First-principles data

1. layered hexagonal AlN alloyed with Zn and Zr (8.33% and 8.33% of the cation sublattice, respectively), flat layers imposed, +1% biaxial strain relative to the wurtzite phase's (0001) plane, one Al40Zn4Zr4N48 SQS cell: r²SCAN+rVV10 CN_eff(Al) 3.6, average bond length of Al 1.856 angstrom, CN_eff(Zn) 3.7, average bond length of Zn 1.971 angstrom, CN_eff(Zr) 4.3, average bond length of Zr 2.035 angstrom
2. antipolar Pbca Hf0.5Zr0.5O2 co-doped with 6.25% Al on the cation sublattice and 3.12% Cl on the anion sublattice, fully relaxed Hf15Zr15Al2O62Cl2 supercell, one special quasi-random structure: r²SCAN+rVV10 CN_eff(Al) 4.2, average bond length of Al 1.857 angstrom, CN_eff(Hf) 6.6, average bond length of Hf 2.132 angstrom, CN_eff(Zr) 6.6, average bond length of Zr 2.148 angstrom
3. planar-constrained hexagonal h-AlN doped with Zr on 6.25% of cation sites and charge-balanced by 2.08% cation vacancies, 0% biaxial strain relative to the wurtzite phase's (0001) plane, one Al44Zr3N48 SQS cell: r²SCAN+rVV10 CN_eff(Al) 3.6, average bond length of Al 1.837 angstrom, CN_eff(Zr) 4.2, average bond length of Zr 2.026 angstrom, CN_eff(N) 3.5, average bond length of N 1.845 angstrom
4. polar orthorhombic (Pca21) Hf0.25Zr0.75O2 with Al on 6.25% of the cation sites and compensating vacancies on 1.56% of the O sites, stress-free, one quasi-random Zr23Hf7Al2O63 cell: r²SCAN+rVV10 CN_eff(Al) 4.9, average bond length of Al 1.894 angstrom, CN_eff(Zr) 6.5, average bond length of Zr 2.137 angstrom, CN_eff(Hf) 6.6, average bond length of Hf 2.124 angstrom
5. non-polar Pbcn phase of HfO2 with 6.25% of the cations replaced by Al and 6.25% by Ta, epitaxially strained to the (001) plane of the polar phase at 0% biaxial strain, in its own lowest-energy orientation, single Hf28Al2Ta2O64 SQS: r²SCAN+rVV10 CN_eff(Al) 5.9, average bond length of Al 1.971 angstrom, CN_eff(Hf) 5.8, average bond length of Hf 2.092 angstrom, CN_eff(Ta) 5.8, average bond length of Ta 1.993 angstrom
6. layered hexagonal AlN alloyed with Mg and W (37.5% and 12.5% of the cation sublattice, respectively), flat layers imposed, fully relaxed Al24Mg18W6N48 supercell, one special quasi-random structure: r²SCAN+rVV10 CN_eff(Al) 4.3, average bond length of Al 1.947 angstrom, CN_eff(Mg) 4.6, average bond length of Mg 2.091 angstrom, CN_eff(W) 4.5, average bond length of W 1.943 angstrom
7. Ga-Gd codoped zincblende AlN with 12.5% and 12.5% of the cations replaced, respectively, fully relaxed Al36Ga6Gd6N48 supercell, one special quasi-random structure: r²SCAN+rVV10 CN_eff(Al) 4.0, average bond length of Al 1.905 angstrom, CN_eff(Gd) 4.0, average bond length of Gd 2.225 angstrom, CN_eff(Ga) 4.0, average bond length of Ga 1.963 angstrom
8. zinc blende Al0.75Sc0.25N with Ca on 8.33% of the cation sites and Ti on 8.33% of the cation sites, stress-free, one quasi-random Al28Sc12Ti4Ca4N48 cell: r²SCAN+rVV10 CN_eff(Al) 4.0, average bond length of Al 1.917 angstrom, CN_eff(Sc) 3.9, average bond length of Sc 2.066 angstrom, CN_eff(Ca) 4.0, average bond length of Ca 2.267 angstrom
9. layered hexagonal (held flat) AlN with Ca on 16.7% of the cation sites and Si on 16.7% of the cation sites, clamped to the wurtzite phase's (0001) plane at 0% biaxial strain, one quasi-random Al32Ca8Si8N48 cell: r²SCAN+rVV10 CN_eff(Al) 3.5, average bond length of Al 1.839 angstrom, CN_eff(Ca) 4.4, average bond length of Ca 2.188 angstrom, CN_eff(Si) 3.5, average bond length of Si 1.720 angstrom
10. polar orthorhombic (Pca21) ZrO2 with Al on 6.25% of the cation sites and H on 3.12% of the anion sites, stress-free, one quasi-random Zr30Al2O62H2 cell: r²SCAN+rVV10 CN_eff(Al) 5.7, average bond length of Al 1.942 angstrom, CN_eff(Zr) 6.6, average bond length of Zr 2.134 angstrom, CN_eff(O) 3.3, average bond length of O 2.121 angstrom